Computed values

monoclinic HfZrO₄ (space group #7), V_{O}–C_{O}, polar orthorhombic phase, Hf and Zr in alternate (001) planes, charge -1, spin 1/2, on the O site with 1 Hf and 2 Zr at a mean 2.11 Å and the O site with 2 Hf and 2 Zr at a mean 2.19 Å, about C1 symmetry, nucleus: Zr with 6 O at 2.11 to 2.23 Å, with the most spin | DD-PBE0 on HSE06 geometries (remark: this charge is never the stable one) | quadrupole coupling eQVzz/h of ⁹¹Zr -48.9 MHz | net spin on the atom (in its Voronoi cell) 0.347 electrons
monoclinic ZrO2 (space group P21/c), Cl on O's site, charge 0, spin 1/2, on the O site with 3 Zr at a mean 2.09 Å, about C1 symmetry, nucleus: Zr with 7 O at 2.06 to 2.30 Å, 5.58 Å from the atom with the most spin | DD-PBE0 on HSE06 geometries (remark: not checked against measurements) | quadrupole coupling eQVzz/h of ⁹¹Zr -25.7 MHz